DFT results

Task: estimate the r2SCAN+D4 result for SiTeSe (P2$_1$/c, No. 14).
Answer: shear modulus 7 GPa and E-modulus 17 GPa